Compound; Space group; Method; Interband ε2 (3 eV); Interband ε2 (5 eV)
LiBa2AlGe2; Ibam, No. 72; r2SCAN; 14; 6.1